First-principles data

Calculations on a nanosheet of Mo2W2S5Se3 (uniaxial strain of +3.6% in the sheet plane, transverse to the shortest primitive vector) with LDA yield a hole effective mass (harmonic mean over directions) of 2.385 m_0.
Calculations on WSSe [#187] (under biaxial strain of +2% in the (0001) plane) with r2SCAN yield a hole effective mass (harmonic mean over directions) of 0.615 m_0.
Calculations on MoWCa2O8 [#5] ((010)-plane biaxial strain: +1%, cell clamped out of plane) with PBE yield a hole effective mass (harmonic mean over directions) of 3.617 m_0, a strain-induced change in total energy of 1.441 meV atom⁻¹ and an avg. in-plane stress (+ = tension) of 1.987 GPa.
Calculations on molybdenum dibromide dioxide (MoO2Br2) [#9] with LDA (remark: doubtful) yield a hole effective mass (harmonic mean over directions) of 0.792 m_0.
With r2SCAN+D3(BJ)-ATM, we obtain for HfIn2MgO6 [#164] (remark: doubtful) a hole effective mass (harmonic mean over directions) of 1.683 m_0.
Calculations on Mg3InAlO6 [R3m] with PBEsol (remark: doubtful) yield a hole effective mass (harmonic mean over directions) of 2.109 m_0.
With PBE, we obtain for Hf2GeSiO8 [#35] a hole effective mass (harmonic mean over directions) of 2.157 m_0.
With PBE, we obtain for Al4P3As [#8] (-3.6% uniaxial deformation along [010]) a hole effective mass (harmonic mean over directions) of 0.319 m_0, a strain-induced change in total energy of 11.12 meV atom⁻¹ and a uniaxial stress (+ tensile, − compressive) of -4.632 GPa.
With PBEsol, we obtain for TiPbCaSrO6 [#82] (remark: doubtful) a hole effective mass (harmonic mean over directions) of 8.442 m_0.
With optB88-vdW, we obtain for Al3InP2As2 [#156] a hole effective mass (harmonic mean over directions) of 0.238 m_0.
With r2SCAN+D3(BJ), we obtain for SrBaTi2O6 [P4/mmm] (+1% biaxial strain in the (001) plane) (remark: doubtful) a hole effective mass (harmonic mean over directions) of 1.200 m_0.
With RPBE, we obtain for ZnCdMg2O4 [#99] a hole effective mass (harmonic mean over directions) of 0.741 m_0.